First-principles data

| Formula | Symmetry | Case | Functional | Remark | Result |
|---|---|---|---|---|---|
| Co2PtNiAlSi | I2_12_12_1 | (100)-plane biaxial strain: -1.5% | optB88-vdW | - | density of states within about 0.4 eV of the Fermi energy 0.904 states/eV per atom |
| HfZrO2 | P321 | - | optB88-vdW | - | density of states within about 0.4 eV of the Fermi energy 0.068 states/eV per atom; alloy formation enthalpy from the P-62m parent compounds ZrO and HfO 2.188 meV/atom |
| La5Ta2O12 | C2/m | - | HLE17 | doubtful: a missing or small moment may come from starting with too little spin, or none | density of states within about 0.4 eV of the Fermi energy 0.876 states/eV per atom |
| Ca2N2Se | C2/c | - | PBEsol+D3(BJ) | - | density of states within about 0.4 eV of the Fermi energy 0.500 states/eV per atom |
| Sc4HfNbCo6 | I4/mmm | - | HSE06 | - | density of states within about 0.4 eV of the Fermi energy 0.347 states/eV per atom; spin polarization near the Fermi level 30.58 %; maximum local spin moment 1.617 Bohr magnetons |
| Ti6MoWCo4 | I4/mmm | - | r2SCAN | - | density of states within about 0.4 eV of the Fermi energy 0.879 states/eV per atom; highest phonon frequency at q = 0 for the cell used in the calculation 325.2 cm⁻¹; alloy formation enthalpy from the P4/mmm parent compounds Ti3WCo2 and Ti3MoCo2 1.824 meV/atom |
| In3Al2GaP6 | C2/m | - | BLYP | - | density of states within about 0.4 eV of the Fermi energy 0.526 states/eV per atom |
| CrNb2CN2 | Immm | +3% biaxial strain in the (010) plane, other dimensions held | HSE06 | - | density of states within about 0.4 eV of the Fermi energy 0.311 states/eV per atom; maximum local spin moment 2.699 Bohr magnetons; total energy per atom referenced to zero strain 37.70 meV/atom; half-trace of the in-plane stress tensor (compression negative) 17.61 GPa |
| Ti2Mo2Se5Te3 | P3m1 | +2% biaxial strain in the (0001) plane | vdW-DF3-opt1 | - | density of states within about 0.4 eV of the Fermi energy 0.397 states/eV per atom; total energy per atom referenced to zero strain 7.318 meV/atom; half-trace of the in-plane stress tensor (compression negative) 2.587 GPa |
| Sc3OsRuAu | I4/mmm | - | rVV10 | - | density of states within about 0.4 eV of the Fermi energy 0.444 states/eV per atom |
| Nb3Mn2Pd | P4/mmm | - | HSE06 | - | density of states within about 0.4 eV of the Fermi energy 0.432 states/eV per atom |
| TiSn3S6Te2 | P3m1 | -4.5% uniaxial strain along [11-20] | optB88-vdW | - | density of states within about 0.4 eV of the Fermi energy 0.331 states/eV per atom; total energy per atom referenced to zero strain 10.79 meV/atom; stress along the uniaxial loading direction (positive for tension) -3.086 GPa |
| 3R-tantalum diselenide | - | - | HSE06+D3(BJ) | - | density of states within about 0.4 eV of the Fermi energy 0.534 states/eV per atom |
| TiAlRu2 | C2/m | - | AM05 | - | density of states within about 0.4 eV of the Fermi energy 0.644 states/eV per atom |
| InAl6Sb3As4 | C2/m | - | HSEsol | - | density of states within about 0.4 eV of the Fermi energy 0.281 states/eV per atom |
| BaSrMg4Ag6 | P6/mmm | (10-10)-plane biaxial strain: +1.5% | HISS | - | density of states within about 0.4 eV of the Fermi energy 0.390 states/eV per atom |
| IrB2 | Pmmn | - | LDA (VWN) | - | density of states within about 0.4 eV of the Fermi energy 0.273 states/eV per atom |
| RhNiCu2 | Pmm2 | - | r2SCAN | - | density of states within about 0.4 eV of the Fermi energy 0.826 states/eV per atom; spin polarization near the Fermi level -41.01 %; highest phonon frequency at q = 0 for the cell used in the calculation 274.2 cm⁻¹; maximum local spin moment 0.740 Bohr magnetons |
| SrNiRuSi2 | F222 | - | HSE06 | - | density of states within about 0.4 eV of the Fermi energy 0.258 states/eV per atom; highest phonon frequency at q = 0 for the cell used in the calculation 425.1 cm⁻¹ |
| TiTeH2 | Cm | - | HISS+SOC | - | density of states within about 0.4 eV of the Fermi energy 0.159 states/eV per atom |
| Mg3Y6Cu2Ni | Cmmm | biaxially strained by +1% in the (010) plane, cell otherwise fixed | r2SCAN+rVV10 | - | density of states within about 0.4 eV of the Fermi energy 0.702 states/eV per atom; total energy per atom referenced to zero strain 1.711 meV/atom; half-trace of the in-plane stress tensor (compression negative) 1.139 GPa |
| HfScAu8Zn2 | P-1 | at 4.5 GPa | PBEsol | - | density of states within about 0.4 eV of the Fermi energy 0.328 states/eV per atom |
| CaMgAgAuZn | C222_1 | - | BEEF-vdW | - | density of states within about 0.4 eV of the Fermi energy 0.462 states/eV per atom; alloy formation enthalpy from the I-4m2 parent compounds CaMgAu2Zn and CaMgAg2Zn -1.933 meV/atom |
| Zr3Ru2NbN6 | P3m1 | - | PBEsol | - | density of states within about 0.4 eV of the Fermi energy 0.260 states/eV per atom; Hill shear modulus 158.6 GPa; Young's modulus E in the Hill approximation 403.9 GPa; elastic stiffness constant C11 546.3 GPa; elastic stiffness constant C12 200.6 GPa; elastic stiffness constant C13 211.9 GPa |
| Fe3CoSn8 | P422 | - | LDA+SOC | doubtful | density of states within about 0.4 eV of the Fermi energy 0.756 states/eV per atom; maximum local spin moment 1.829 Bohr magnetons; largest orbital moment magnitude on any atom 0.126 Bohr magnetons |
| Zn3HgSn8 | Pm-3m | - | vdW-DF3-opt1 | doubtful | density of states within about 0.4 eV of the Fermi energy 0.339 states/eV per atom |
| VMo | Pm-3m | 1/1 superlattice | HSE06 | - | density of states within about 0.4 eV of the Fermi energy 0.677 states/eV per atom |
| AgCuZn2 | Pmmn | - | PBEsol | - | density of states within about 0.4 eV of the Fermi energy 0.285 states/eV per atom; Hill shear modulus 28.97 GPa; Young's modulus E in the Hill approximation 80.54 GPa; highest phonon frequency at q = 0 for the cell used in the calculation 216.1 cm⁻¹; Poisson's ratio (Voigt–Reuss–Hill average) 0.390; longitudinal sound speed in the polycrystalline material 4.203 km s⁻¹ |
| MnGaSn | I4mm | biaxially strained by +1.5% in the (001) plane, cell otherwise fixed | LDA (VWN) | - | density of states within about 0.4 eV of the Fermi energy 0.743 states/eV per atom; maximum local spin moment 3.264 Bohr magnetons |
| Nb6Mo4CoRu | I4/mmm | - | LDA | - | density of states within about 0.4 eV of the Fermi energy 0.815 states/eV per atom; maximum local spin moment 0.000 Bohr magnetons |
| SrCaAg2Cu2Si4 | C222 | - | BEEF-vdW | - | density of states within about 0.4 eV of the Fermi energy 0.325 states/eV per atom; alloy formation enthalpy from the I-4m2 parent compounds SrAgCuSi2 and CaAgCuSi2 3.702 meV/atom |
| YTiBr6 | R3 | - | BEEF-vdW | - | density of states within about 0.4 eV of the Fermi energy 0.520 states/eV per atom; spin polarization near the Fermi level 99.88 %; maximum local spin moment 0.926 Bohr magnetons |